1. corundum (aluminum oxide), O_i center, charge -1, spin 1/2, about C2 symmetry: DD-PBE0 on HSE06 geometries (remark: this charge is never the stable one) combined contribution of all aluminum atoms to the net spin magnetisation -0.02 electrons, combined contribution of all oxygen atoms to the net spin magnetisation 1.02 electrons
2. aluminum nitride (AlN), N_Al center, charge +3, spin 1/2, about Cs symmetry: PBEsol on HSE06 geometries combined contribution of all aluminum atoms to the net spin magnetisation 0.03 electrons, combined contribution of all nitrogen atoms to the net spin magnetisation 0.97 electrons